Task: estimate the HSE06 ΔSCF on r²SCAN geometries result for the Si-H pair (Si_In–Hᵢ) in cubic In₂O₃ (charge +2, on the In site with 6 O at 2.13 to 2.23 Å, atom: In with 6 O at 2.08 to 2.57 Å, 3.8 Å from the defect) (remark: such values missed their lab check, which had only other elements).
Answer: In 3d core-level shift relative to the same site in the perfect crystal 0.91 eV and In 3d core-level binding energy shift relative to the average over In sites in the perfect crystal 0.93 eV

Task: estimate the HSE06 ΔSCF on r²SCAN geometries result for an In atom (with a share of the trapped electrons; neighbours O at 2.21, 2.25, 2.26 and 2.28 Å; nearest metal In at 2.83 Å; 1.59 Å from the defect) at an O vacancy holding one H (charge -1; as H on metal; the missing O was bonded to 3 In and 1 Ga; nearest metals In at 1.6 Å, In at 1.8 Å, In at 2.2 Å, Zn at 3.5 Å and Ga at 3.6 Å) in amorphous InGaZnO₄ (a-InGaZnO₄) (remark: not checked against measurements; a learned potential made the glass; metals trap two of the electrons, and in HSE06 such forms are almost never as stable as charge +1; without the cell's charged background, about 0.2 eV higher per unit of positive charge).
Answer: In 3d XPS binding energy shift vs. the mean over In atoms in the defect-free film -0.14 eV

Q: What does LAK ΔSCF on r²SCAN geometries give for the metal atom (of those within 4 Å) whose 1s level changes most at interstitial H (charge +1) in amorphous InGaZnO_x (In/Ga/Zn molar ratio 3/1/2) (remark: not checked against measurements; a learned potential made the glass; without the cell's charged background, about 0.2 eV higher per unit of positive charge; some sites aren't minima in HSE06; some sites include a lasting rearrangement of the glass)?
A: The In 3d BE shift vs. the defect-free film's In mean (average of the 4 sites with 5 O as bonded neighbors) is 0.07 eV and the In 3d BE shift vs. the defect-free film's In mean (average of the 6 sites with 6 O as bonded neighbors) is 0.13 eV.

Q: What does HSE06 ΔSCF on r²SCAN geometries give for a random atom in amorphous oxide of In and Ga in the atomic ratio 1:5 (without defects) (remark: not checked against measurements; a learned potential made the glass)?
A: The highest of 4 site-resolved indium 3d binding-energy shifts, with the indium mean in the defect-free film taken as zero is 0.39 eV, the dispersion (1 s.d.) of indium 3d core-level shifts among 4 sites is 0.35 eV, the site-averaged O 1s CLS (16 sites, site BE minus mean O BE in the defect-free film) is -0.08 eV, the O 1s core-level binding energy shift relative to the O average in the defect-free film (minimum over 16 sites) is -0.88 eV, the highest of 16 site-resolved oxygen 1s binding-energy shifts, with the oxygen mean in the defect-free film taken as zero is 0.80 eV and the dispersion (1 s.d.) of oxygen 1s core-level shifts among 16 sites is 0.41 eV.

Task: estimate the LAK ΔSCF on r²SCAN geometries result for an In atom (neighbours O at 2.03, 2.14, 2.34 and 2.59 Å; H at 1.73 Å; nearest metal Zn at 3.16 Å; 1.73 Å from the defect) at an O vacancy holding one H (charge -1; as H on metal; the missing O was bonded to 1 In and 2 Zn; nearest metals Zn at 1.8 Å, In at 2.1 Å, Zn at 2.8 Å, Zn at 2.8 Å and Zn at 3.0 Å) in amorphous InGaZnO_x (In/Ga/Zn molar ratio 1/3/6) (remark: not checked against measurements; a learned potential made the glass; it may ionize in a larger cell; metals trap two of the electrons, and in HSE06 such forms are almost never as stable as charge +1; without the cell's charged background, about 0.2 eV higher per unit of positive charge).
Answer: In 3d XPS binding energy shift vs. the mean over In atoms in the defect-free film 0.05 eV

Q: What does LAK ΔSCF on r²SCAN geometries give for an In atom (with a share of the trapped electrons; neighbours O at 2.15, 2.17, 2.24, 2.24 and 2.62 Å; nearest metal In at 2.76 Å; 2.96 Å from the defect) at interstitial H (charge -1; as a hydroxyl; nearest metals In at 2.5 Å, In at 2.6 Å, In at 2.6 Å, In at 2.7 Å and In at 3.0 Å) in amorphous oxide of In and Zn in the atomic ratio 5:1 (remark: not checked against measurements; a learned potential made the glass; it may ionize in a larger cell; metals trap two of the electrons, and in HSE06 such forms are almost never as stable as charge +1; includes a lasting rearrangement of the glass; without the cell's charged background, about 0.2 eV higher per unit of positive charge)?
A: The In 3d XPS binding energy shift vs. the mean over In atoms in the defect-free film is -0.31 eV.

Task: estimate the r²SCAN ΔSCF result for an In atom (neighbours O at 2.07, 2.09, 2.16 and 2.39 Å; H at 1.82 Å; nearest metal Zn at 3.03 Å; 1.82 Å from the defect) at interstitial H (charge -1; as H on metal; nearest metals In at 1.8 Å, Ga at 2.3 Å, Ga at 2.7 Å, Zn at 2.8 Å and Zn at 3.0 Å) in amorphous InGaZnO_x (In/Ga/Zn molar ratio 4/2/3) (remark: not checked against measurements; a learned potential made the glass; usually not the lowest form at this charge; without the cell's charged background, about 0.2 eV higher per unit of positive charge).
Answer: In 3d XPS binding energy shift vs. the mean over In atoms in the defect-free film -0.21 eV

Q: What does HSE06 ΔSCF give for an In atom (bonded to 2 P at 2.55 Å and 2 As at 2.62 Å; 0.8 Å into the InP from the interface) in a stack of pseudomorphic In₀.₅Ga₀.₅As/InP(001) (remark: atoms' shifts narrowly missed their lab check; one small model of the interface; the alloy is an ordered stand-in; includes this model's interface dipole)?
A: The In 3d core-electron binding energy shift (ΔCEBE), with the In₀.₅Ga₀.₅As interior average set to zero is 0.07 eV.

Q: What does PBEsol ΔSCF on HSE06 geometries give for an In atom (bonded to 6 O at 2.11 to 2.31 Å; 1.1 Å into the amorphous In3GaZn2O8 from the interface) in a stack of amorphous Al2O3 on amorphous In3GaZn2O8 (remark: atoms' shifts narrowly missed their lab check; one small model of the interface)?
A: The ΔE_B(In 3d) referenced to the average line position inside the a-In₃GaZn₂O₈ layer is 0.26 eV, the initial-state contribution to the In 3d core-level shift relative to the mean line inside the amorphous In₃GaZn₂O₈ is 0.11 eV and the final-state contribution to the In 3d core-level shift relative to the mean line inside the amorphous In₃GaZn₂O₈ is 0.15 eV.

Q: What does HSE06 ΔSCF on r²SCAN geometries give for an In atom (with a share of the trapped electrons; neighbours O at 2.08, 2.12, 2.27 and 2.29 Å; nearest metal In at 3.04 Å; 1.71 Å from the defect) at an O vacancy (charge 0; the missing O was bonded to 3 In; nearest metals In at 1.7 Å, In at 2.0 Å, In at 2.1 Å, In at 3.7 Å and In at 3.7 Å) in amorphous oxide of In and Ga in the atomic ratio 3:1 (remark: not checked against measurements; a learned potential made the glass; the structure isn't a minimum in HSE06; it may ionize in a larger cell)?
A: The In 3d XPS binding energy shift vs. the mean over In atoms in the defect-free film is -0.55 eV.

Task: estimate the r²SCAN ΔSCF result for an In atom (with a share of the trapped electrons; neighbours O at 2.05, 2.14, 2.18 and 2.20 Å; nearest metal In at 2.78 Å; 4.86 Å from the defect) at interstitial H (charge -1; as a hydroxyl; nearest metals Ga at 2.4 Å, In at 2.5 Å, Ga at 2.6 Å, In at 2.6 Å and In at 2.7 Å) in amorphous oxide of In and Ga in the atomic ratio 2:1 (remark: not checked against measurements; a learned potential made the glass; metals trap two of the electrons, and in HSE06 such forms are almost never as stable as charge +1; without the cell's charged background, about 0.2 eV higher per unit of positive charge).
Answer: In 3d XPS binding energy shift vs. the mean over In atoms in the defect-free film -0.55 eV

Q: What does r²SCAN ΔSCF give for substitutional O on the P site (O_P) in InP (charge +1, atom: In with 1 O at 2.34 Å and 3 P at 2.57 Å, 2.3 Å from the defect) (remark: such values missed their lab check, which had only other elements; one k-point can split like atoms by about 0.3 eV)?
A: The change in indium 3d binding energy from its perfect-crystal value is 0.68 eV, the initial-state contribution to the In 3d core-level shift relative to the perfect crystal is 0.59 eV and the final-state contribution to the In 3d core-level shift relative to the perfect crystal is 0.09 eV.

Task: estimate the HSE06 ΔSCF on r²SCAN geometries result for an In atom (with a share of the trapped electrons; neighbours O at 2.18, 2.20, 2.28 and 2.43 Å; nearest metal Zn at 2.93 Å; 1.95 Å from the defect) at an O vacancy (charge 0; the missing O was bonded to 1 In and 3 Zn; nearest metals In at 1.9 Å, Zn at 2.0 Å, Zn at 2.5 Å, Zn at 2.6 Å and Zn at 3.3 Å) in amorphous In-Zn oxide (In:Zn = 1:2) (remark: not checked against measurements; a learned potential made the glass; the structure isn't a minimum in HSE06; includes a lasting rearrangement of the glass).
Answer: In 3d XPS binding energy shift vs. the mean over In atoms in the defect-free film -0.36 eV

Task: estimate the LAK ΔSCF on r²SCAN geometries result for an In atom (neighbours O at 2.09, 2.09, 2.10, 2.13 and 2.15 Å; nearest metal Ga at 3.20 Å; 2.33 Å from the defect) at an O vacancy (charge +2; the missing O was bonded to 3 In and 1 Ga; nearest metals Ga at 2.0 Å, In at 2.3 Å, In at 2.5 Å, In at 2.7 Å and In at 3.3 Å) in amorphous In-Ga oxide (In:Ga = 1:1) (remark: not checked against measurements; a learned potential made the glass; without the cell's charged background, about 0.2 eV higher per unit of positive charge).
Answer: In 3d XPS binding energy shift vs. the mean over In atoms in the defect-free film -0.04 eV

Task: estimate the r²SCAN ΔSCF result for an In atom (neighbours O at 2.07, 2.08, 2.13, 2.15 and 2.15 Å; nearest metal In at 3.16 Å) in amorphous InGaZnO_x (In/Ga/Zn molar ratio 3/1/1) (melt-quench model no. 4, without defects) (remark: not checked against measurements; a learned potential made the glass).
Answer: In 3d XPS binding energy shift vs. the mean over In atoms in the defect-free film 0.37 eV

Task: estimate the r²SCAN ΔSCF result for an In atom (with a share of the trapped electrons; neighbours O at 2.16, 2.18 and 2.22 Å; nearest metal In at 2.90 Å; 2.62 Å from the defect) at interstitial H (charge -1; as a hydroxyl; nearest metals In at 2.4 Å, In at 2.5 Å, In at 2.5 Å, In at 2.6 Å and In at 3.1 Å) in amorphous In-Ga-Zn oxide (In:Ga:Zn = 10:1:1) (remark: not checked against measurements; a learned potential made the glass; it may ionize in a larger cell; metals trap two of the electrons, and in HSE06 such forms are almost never as stable as charge +1; includes a lasting rearrangement of the glass; without the cell's charged background, about 0.2 eV higher per unit of positive charge).
Answer: In 3d XPS binding energy shift vs. the mean over In atoms in the defect-free film -0.43 eV